ordered W₀.₅Mo₀.₅Se₂ in P6̄m2, No. 187, free holes / HSE06 + SOC / S (300 K, doping 1e+18 cm⁻³): 480 μV K⁻¹ / S (300 K, doping 1e+19 cm⁻³): 285 μV K⁻¹ / S (300 K, doping 1e+20 cm⁻³): 116 μV K⁻¹ / S (300 K, doping 1e+21 cm⁻³): 25 μV K⁻¹
CaMg₂F₆ in C2/m, No. 12, free holes / HSE06 + SOC (remark: The holes are so heavy that they may hop rather than move in bands, which the calculation assumes) / S (300 K, doping 1e+18 cm⁻³): 845 μV K⁻¹ / S (300 K, doping 1e+19 cm⁻³): 647 μV K⁻¹ / S (300 K, doping 1e+20 cm⁻³): 448 μV K⁻¹ / S (300 K, doping 1e+21 cm⁻³): 250 μV K⁻¹
BaNbF₇ in P2₁/m, No. 11, n-type carriers / r²SCAN + SOC (remark: The electrons are so heavy that they may hop rather than move in bands, which the calculation assumes) / S (300 K, doping 1e+18 cm⁻³): -796 μV K⁻¹ / S (300 K, doping 1e+19 cm⁻³): -597 μV K⁻¹ / S (300 K, doping 1e+20 cm⁻³): -399 μV K⁻¹ / S (300 K, doping 1e+21 cm⁻³): -199 μV K⁻¹
Sc₂GeO₅ in C2/c, No. 15, n-type carriers / r²SCAN + SOC / S (300 K, doping 1e+18 cm⁻³): -535 μV K⁻¹ / S (300 K, doping 1e+19 cm⁻³): -343 μV K⁻¹ / S (300 K, doping 1e+20 cm⁻³): -188 μV K⁻¹ / S (300 K, doping 1e+21 cm⁻³): -94 μV K⁻¹
Rb₂CO₃ in P2₁/c, No. 14, n-type carriers / r²SCAN + SOC / S (300 K, doping 1e+18 cm⁻³): -421 μV K⁻¹ / S (300 K, doping 1e+19 cm⁻³): -229 μV K⁻¹ / S (300 K, doping 1e+20 cm⁻³): -76 μV K⁻¹
orthorhombic LaScO₃ in Pnma, No. 62, n-type carriers / r²SCAN + SOC / S (300 K, doping 1e+18 cm⁻³): -538 μV K⁻¹ / S (300 K, doping 1e+19 cm⁻³): -341 μV K⁻¹ / S (300 K, doping 1e+20 cm⁻³): -160 μV K⁻¹ / S (300 K, doping 1e+21 cm⁻³): -63 μV K⁻¹
Sr2MgWN4 in Pmmn, holes / r²SCAN + SOC / S (300 K, doping 1e+18 cm⁻³): 695 μV K⁻¹ / S (300 K, doping 1e+19 cm⁻³): 497 μV K⁻¹ / S (300 K, doping 1e+20 cm⁻³): 306 μV K⁻¹ / S (300 K, doping 1e+21 cm⁻³): 139 μV K⁻¹
Cd(N₂H₅)₂(SO₄)₂ in P1̄, No. 2, free holes / HSE06 + SOC / S (300 K, doping 1e+18 cm⁻³): 664 μV K⁻¹ / S (300 K, doping 1e+19 cm⁻³): 466 μV K⁻¹ / S (300 K, doping 1e+20 cm⁻³): 272 μV K⁻¹ / S (300 K, doping 1e+21 cm⁻³): 110 μV K⁻¹